Calculated properties

## (111)-oriented monoclinic Mn2MoF7 surface (C2)
DFT (r2SCAN) results
surface energy: 0.6 J/m2

## tetragonal Cu3AlTe4 (I-42m)
derived from VASP (BEEF-vdW) and from the RPA on formation and cohesion (on r2SCAN's orbitals) results
disagreement between the RPA's formation energy and the functional's: 0.05 eV per atom

## Pb2SbBr (R-3m)
r2SCAN+rVV10 results
bulk modulus: 38 GPa

## (010)-oriented orthorhombic Zr2VCrAs2 surface (Pmc2_1)
DFT (r2SCAN) results
work function: 3.5 eV

## orthorhombic Mg2CoB2 (Pbam)
DFT (r2SCAN) results
shear modulus: 73.2 GPa
Young's modulus: 172 GPa

## monoclinic Ba4CaGd3Y4O15 (Pm)
hybrid DFT (HSE06) results
calculated least direct gap: 2.59 eV

## monoclinic MgWN2 (P2_1/m)
DFT (r2SCAN) results
bulk modulus: 246 GPa

## (01-12)-oriented rhombohedral ScAlCO surface (R-3m)
DFT (r2SCAN) results
surface energy: 1.6 J/m2

## monoclinic strontium carbide (SrC2) (P2)
DFT (r2SCAN) results
shear modulus: 23 GPa
Young's modulus: 63 GPa

## rhombohedral YInN2 (R3m)
DFT (r2SCAN) results
density: 6.30 g/cm³
energy above competing phases: 69 meV/atom
cohesive energy: 4.99 eV/atom
states at Fermi level: 0.17 per eV per atom

## Cs2CoO3 (Cmce)
DFT (r2SCAN) results
largest atomic moment: 2.75 μB
magnetisation: 0.00 T
lead of parallel spins over the best other order: -301 meV per magnetic atom

## orthorhombic rubidium hexafluorogermanate (Rb2GeF6) (Fdd2)
r2SCAN, harmonic results
lowest optical phonon at Γ (negative if imaginary) by r2SCAN: -43 cm⁻¹
highest phonon at Γ without the LO shift by r2SCAN: 696 cm⁻¹
lowest phonon among the waves that double the cell (negative if imaginary) by r2SCAN: -30 cm⁻¹
most imaginary phonon (negative, or 0 if there is none) by r2SCAN: -43 cm⁻¹
top of the phonon spectrum by r2SCAN: 720 cm⁻¹